Computed values

- saddle point for the gas-phase Sn(OH)$_2$Cl$_2$ + H$_2$O → Sn(OH)$_3$Cl + HCl protonolysis reaction, singlet path: ωB97X-D3(BJ) Sn-Cl distance (breaking bond) 3.04 Å, breaking-bond Sn-Cl MBO 0.28, H-O distance (breaking bond) 1.30 Å, breaking-bond H-O MBO 0.33, distance between the Sn and O atoms of the bond being made 2.03 Å, Mayer bond order of the forming Sn-O bond 0.70